First-principles data

At the r2SCAN meta-GGA level, Li2BaS2 (I4/mmm) shows a shear modulus G of 29 GPa and a tensile modulus of 73 GPa.
According to r2SCAN+rVV10, Na9Ba10AgTe10F10 (P-4) has a shear modulus G of 20 GPa and a tensile modulus of 50 GPa.
According to r2SCAN meta-GGA, Rh4Ga2Al3 (I4/mmm) has a shear modulus G of 73 GPa and a tensile modulus of 195 GPa.
At the r2SCAN meta-GGA level, NiHf(BO3)2 (R-3) shows a shear modulus G of 87 GPa and a tensile modulus of 225 GPa.
At the r2SCAN meta-GGA level, SnNb6O16 (C2/c) shows a shear modulus G of 62 GPa and a tensile modulus of 158 GPa.
According to r2SCAN meta-GGA, Ag31Cu(SO4)8Te8 (R3) has a shear modulus G of 16 GPa and a tensile modulus of 43 GPa.
According to r2SCAN+U, Rb16PbTi15O40 (Cm) has a shear modulus G of 31 GPa and a tensile modulus of 79 GPa.
At the r2SCAN+rVV10 level, AcGe2 (P6/mmm) shows a shear modulus G of 15 GPa and a tensile modulus of 42 GPa.
According to r2SCAN meta-GGA, silver(III) oxide (Fdd2) has a shear modulus G of 39 GPa and a tensile modulus of 102 GPa.
According to r2SCAN meta-GGA, Ir9O (C2/m) has a shear modulus G of 156 GPa and a tensile modulus of 406 GPa.
According to r2SCAN meta-GGA, LiLaPd6B (P4_2/mmc) has a shear modulus G of 38 GPa and a tensile modulus of 104 GPa.
According to r2SCAN+rVV10, Cs2NaGdH4F2 (Imm2) has a shear modulus G of 16 GPa and a tensile modulus of 40 GPa.
At the r2SCAN meta-GGA level, Lu4GaTe3 (P2/c) shows a shear modulus G of 38 GPa and a tensile modulus of 95 GPa.
According to r2SCAN meta-GGA, MnCoNiSi (F-43m) has a shear modulus G of 96 GPa and a tensile modulus of 248 GPa.
At the r2SCAN meta-GGA level, Ba2Nb2O5N (Pmma) shows a shear modulus G of 109 GPa and a tensile modulus of 274 GPa.
According to r2SCAN+rVV10, SrPbTe2 (P4/mmm) has a shear modulus G of 23 GPa and a tensile modulus of 58 GPa.